Computed values

When an O vacancy filled by one H in amorphous In-Ga-Zn oxide, In:Ga:Zn atomic ratio 1:3:2 (defect charge -1, Ga–H bond of 1.57 Å, H to nearest O 2.48 Å) is calculated with r²SCAN (remark: a learned potential made the glass; this method's wavenumbers just missed their lab check), the maximum harmonic vibrational wavenumber of H is 1910 1/cm and the QTAIM charge of H is -0.47 e. When H interstitial in an amorphous In-Zn mixed oxide (In:Zn = 5:1 by moles of metal) (In–H–In bridge in charge state -1, bonds of 1.94 and 1.99 Å, min. H···O separation 2.60 Å) is calculated with r²SCAN (remark: a learned potential made the glass; this method's wavenumbers just missed their lab check), the maximum harmonic vibrational wavenumber of H is 1288 1/cm and the QTAIM charge of H is -0.48 e. When H interstitial in an amorphous Ga-Zn mixed oxide (Ga:Zn = 5:1 by moles of metal) (charge state -1, H bonded to Ga (1.55 Å) and Zn (2.02 Å), closest O 2.69 Å away from H) is calculated with r²SCAN (remark: a learned potential made the glass; this method's wavenumbers just missed their lab check), the maximum harmonic vibrational wavenumber of H is 1936 1/cm and the QTAIM charge of H is -0.37 e. We ran r²SCAN on H interstitial in an amorphous Ga-Zn mixed oxide (Ga:Zn = 1:5 by moles of metal) (Zn–H–Zn bridge in charge state -1, bonds of 1.65 and 1.80 Å, min. H···O separation 2.51 Å) (remark: a learned potential made the glass; this method's wavenumbers just missed their lab check) and found that its maximum harmonic vibrational wavenumber of H is 1511 1/cm and its QTAIM charge of H is -0.41 e. When H interstitial in an amorphous In-Ga mixed oxide (In:Ga = 2:1 by moles of metal) (defect charge -1, In–H bond of 1.77 Å, H to nearest O 2.49 Å) is calculated with r²SCAN (remark: a learned potential made the glass; this method's wavenumbers just missed their lab check), the maximum harmonic vibrational wavenumber of H is 1616 1/cm and the QTAIM charge of H is -0.41 e. When an O vacancy filled by one H in amorphous In-Ga-Sn oxide, In:Ga:Sn atomic ratio 4:1:1 (charge state +1, H bonded to Ga (1.65 Å) and In (2.12 Å), closest O 2.68 Å away from H) is calculated with r²SCAN (remark: a learned potential made the glass; this method's wavenumbers just missed their lab check), the maximum harmonic vibrational wavenumber of H is 1546 1/cm and the QTAIM charge of H is -0.46 e. We ran r²SCAN on H interstitial in an amorphous Ga-Zn mixed oxide (Ga:Zn = 1:2 by moles of metal) (Zn–H–Zn bridge in charge state -1, bonds of 1.60 and 1.64 Å, min. H···O separation 2.41 Å) (remark: a learned potential made the glass; this method's wavenumbers just missed their lab check) and found that its maximum harmonic vibrational wavenumber of H is 1648 1/cm and its QTAIM charge of H is -0.38 e. When interstitial H in amorphous In-Ga-Zn oxide (In:Ga:Zn = 10:1:1) (charge -1, with H bonded to In at 1.81 Å, and 2.51 Å from the nearest O) is calculated with r²SCAN (remark: a learned potential made the glass; this method's wavenumbers just missed their lab check), the maximum harmonic vibrational wavenumber of H is 1478 1/cm and the QTAIM charge of H is -0.43 e. When H interstitial in an amorphous Ga-Zn mixed oxide (Ga:Zn = 1:1 by moles of metal) (defect charge -1, Ga–H bond of 1.58 Å, H to nearest O 2.55 Å) is calculated with r²SCAN (remark: a learned potential made the glass; this method's wavenumbers just missed their lab check), the maximum harmonic vibrational wavenumber of H is 1810 1/cm and the QTAIM charge of H is -0.43 e. When an O vacancy holding one H in amorphous In-Ga oxide (In:Ga = 3:1) (charge -1, with H bonded to In at 1.97 Å, In at 2.01 Å, In at 2.40 Å, and 2.60 Å from the nearest O) is calculated with r²SCAN (remark: a learned potential made the glass; this method's wavenumbers just missed their lab check), the maximum harmonic vibrational wavenumber of H is 1191 1/cm and the QTAIM charge of H is -0.52 e. When V_O filled by one H in low-density amorphous InGaZnO4 (mass density 5.53 g/cm³) (charge state -1, H bonded to Ga (1.62 Å) and Zn (1.84 Å), closest O 2.70 Å away from H) is calculated with r²SCAN (remark: a learned potential made the glass; this method's wavenumbers just missed their lab check), the maximum harmonic vibrational wavenumber of H is 1690 1/cm and the QTAIM charge of H is -0.47 e. We ran r²SCAN on interstitial H in amorphous In-Ga-Zn oxide (In:Ga:Zn = 2:1:3) (charge -1, with H bonded to Ga at 1.55 Å, Zn at 1.89 Å, and 2.47 Å from the nearest O) (remark: a learned potential made the glass; this method's wavenumbers just missed their lab check) and found that its maximum harmonic vibrational wavenumber of H is 1976 1/cm and its QTAIM charge of H is -0.39 e. When one H trapped in an O vacancy in amorphous Ga2O3 (defect charge +1, Ga–H bond of 1.57 Å, H to nearest O 2.44 Å) is calculated with r²SCAN (remark: a learned potential made the glass; this method's wavenumbers just missed their lab check), the maximum harmonic vibrational wavenumber of H is 1898 1/cm and the QTAIM charge of H is -0.46 e. We ran r²SCAN on interstitial H in amorphous In-Ga-Zn-O with an In:Ga:Zn atomic ratio of 3:1:2 (charge state -1, H bonded to In (1.82 Å) and Zn (1.98 Å), closest O 2.65 Å away from H) (remark: a learned potential made the glass; this method's wavenumbers just missed their lab check) and found that its maximum harmonic vibrational wavenumber of H is 1529 1/cm and its QTAIM charge of H is -0.43 e. When an O vacancy filled by one H in amorphous In-Ga-Zn oxide, In:Ga:Zn atomic ratio 4:2:3 (defect charge +1, Ga–H bond of 1.56 Å, H to nearest O 2.92 Å) is calculated with r²SCAN (remark: a learned potential made the glass; this method's wavenumbers just missed their lab check), the maximum harmonic vibrational wavenumber of H is 1846 1/cm and the QTAIM charge of H is -0.40 e. When interstitial H in amorphous In-Ga-Zn-O with an In:Ga:Zn atomic ratio of 1:4:1 (defect charge -1, Ga–H bond of 1.55 Å, H to nearest O 2.64 Å) is calculated with r²SCAN (remark: a learned potential made the glass; this method's wavenumbers just missed their lab check), the maximum harmonic vibrational wavenumber of H is 1925 1/cm and the QTAIM charge of H is -0.40 e. When a single H substituting for one O in amorphous Ga–Zn oxide of composition Ga:Zn = 2:1 (charge state +1, H bonded to Ga (1.56 Å) and Zn (2.24 Å), closest O 2.64 Å away from H) is calculated with r²SCAN (remark: a learned potential made the glass; this method's wavenumbers just missed their lab check), the maximum harmonic vibrational wavenumber of H is 1892 1/cm and the QTAIM charge of H is -0.41 e. When a single H substituting for one O in amorphous In–Zn oxide of composition In:Zn = 1:2 (charge state -1, H–Zn bond 1.70 Å, H–In bonds 1.97 and 2.37 Å, shortest H–O distance 2.35 Å) is calculated with r²SCAN (remark: a learned potential made the glass; this method's wavenumbers just missed their lab check), the maximum harmonic vibrational wavenumber of H is 1356 1/cm and the QTAIM charge of H is -0.46 e. We ran r²SCAN on interstitial H in amorphous In-Ga-Zn-O with an In:Ga:Zn atomic ratio of 3:2:1 (charge state -1, H bonded to Zn (1.77 Å) and In (1.85 Å), closest O 2.52 Å away from H) (remark: a learned potential made the glass; this method's wavenumbers just missed their lab check) and found that its maximum harmonic vibrational wavenumber of H is 1509 1/cm and its QTAIM charge of H is -0.43 e. When interstitial H in amorphous In-Ga-Zn-O with an In:Ga:Zn atomic ratio of 1:2:1 (charge state -1, H bonded to Ga (1.60 Å) and In (2.08 Å), closest O 2.51 Å away from H) is calculated with r²SCAN (remark: a learned potential made the glass; this method's wavenumbers just missed their lab check), the maximum harmonic vibrational wavenumber of H is 1808 1/cm and the QTAIM charge of H is -0.43 e. We ran r²SCAN on an O vacancy holding one H in amorphous In-Zn oxide (In:Zn = 1:3) (charge +1, with H bonded to Zn at 1.64 Å, Zn at 1.75 Å, and 2.64 Å from the nearest O) (remark: a learned potential made the glass; this method's wavenumbers just missed their lab check) and found that its maximum harmonic vibrational wavenumber of H is 1477 1/cm and its QTAIM charge of H is -0.41 e. We ran r²SCAN on one H trapped in an O vacancy in amorphous In2O3 (In–H–In bridge in charge state +1, bonds of 1.89 and 1.98 Å, min. H···O separation 2.74 Å) (remark: a learned potential made the glass; this method's wavenumbers just missed their lab check) and found that its maximum harmonic vibrational wavenumber of H is 1447 1/cm and its QTAIM charge of H is -0.47 e. We ran r²SCAN on a single H substituting for one O in amorphous In–Ga oxide of composition In:Ga = 1:1 (charge state +1, H bonded to Ga (1.80 Å) and In (1.84 Å), closest O 2.30 Å away from H) (remark: a learned potential made the glass; this method's wavenumbers just missed their lab check) and found that its maximum harmonic vibrational wavenumber of H is 1520 1/cm and its QTAIM charge of H is -0.44 e. We ran r²SCAN on H interstitial in an amorphous In-Ga mixed oxide (In:Ga = 1:5 by moles of metal) (In–H–In bridge in charge state -1, bonds of 1.78 and 1.96 Å, min. H···O separation 2.29 Å) (remark: a learned potential made the glass; this method's wavenumbers just missed their lab check) and found that its maximum harmonic vibrational wavenumber of H is 1687 1/cm and its QTAIM charge of H is -0.43 e. We ran r²SCAN on interstitial H in amorphous In-Ga-Zn oxide (In:Ga:Zn = 1:1:2) (charge -1, with H bonded to Zn at 1.77 Å, In at 1.80 Å, and 2.60 Å from the nearest O) (remark: a learned potential made the glass; this method's wavenumbers just missed their lab check) and found that its maximum harmonic vibrational wavenumber of H is 1671 1/cm and its QTAIM charge of H is -0.42 e. When H interstitial in an amorphous In-Sn mixed oxide (In:Sn = 9:1 by moles of metal) (In–H–In bridge in charge state -1, bonds of 1.90 and 1.97 Å, min. H···O separation 2.52 Å) is calculated with r²SCAN (remark: a learned potential made the glass; this method's wavenumbers just missed their lab check), the maximum harmonic vibrational wavenumber of H is 1496 1/cm and the QTAIM charge of H is -0.47 e. We ran r²SCAN on a single H substituting for one O in amorphous In–Hf oxide of composition In:Hf = 5:1 (In–H–In bridge in charge state -1, bonds of 1.98 and 1.99 Å, min. H···O separation 2.47 Å) (remark: a learned potential made the glass; this method's wavenumbers just missed their lab check) and found that its maximum harmonic vibrational wavenumber of H is 1127 1/cm and its QTAIM charge of H is -0.48 e. We ran r²SCAN on interstitial H in amorphous In-Ga-Zn oxide (In:Ga:Zn = 2:1:1) (charge -1, with H bonded to In at 1.75 Å, In at 2.08 Å, and 2.25 Å from the nearest O) (remark: a learned potential made the glass; this method's wavenumbers just missed their lab check) and found that its maximum harmonic vibrational wavenumber of H is 1758 1/cm and its QTAIM charge of H is -0.42 e. We ran r²SCAN on interstitial H in amorphous In-Ga-Zn oxide (In:Ga:Zn = 2:2:1) (charge -1, with H bonded to Zn at 1.91 Å, In at 1.93 Å, In at 2.08 Å, and 2.45 Å from the nearest O) (remark: a learned potential made the glass; this method's wavenumbers just missed their lab check) and found that its maximum harmonic vibrational wavenumber of H is 1299 1/cm and its QTAIM charge of H is -0.48 e. When interstitial H in amorphous In-Ga-Zn-O with an In:Ga:Zn atomic ratio of 1:1:4 (Zn–H–Zn bridge in charge state -1, bonds of 1.65 and 1.87 Å, min. H···O separation 2.53 Å) is calculated with r²SCAN (remark: a learned potential made the glass; this method's wavenumbers just missed their lab check), the maximum harmonic vibrational wavenumber of H is 1461 1/cm and the QTAIM charge of H is -0.44 e. When interstitial H in amorphous In-Ga-Zn oxide (In:Ga:Zn = 5:1:6) (charge -1, with H bonded to Zn at 1.69 Å, Zn at 1.93 Å, In at 2.27 Å, and 2.54 Å from the nearest O) is calculated with r²SCAN (remark: a learned potential made the glass; this method's wavenumbers just missed their lab check), the maximum harmonic vibrational wavenumber of H is 1433 1/cm and the QTAIM charge of H is -0.49 e. We ran r²SCAN on H interstitial in an amorphous In-Zn mixed oxide (In:Zn = 2:1 by moles of metal) (charge state -1, H bonded to Zn (1.74 Å) and In (1.85 Å), closest O 2.65 Å away from H) (remark: a learned potential made the glass; this method's wavenumbers just missed their lab check) and found that its maximum harmonic vibrational wavenumber of H is 1446 1/cm and its QTAIM charge of H is -0.40 e.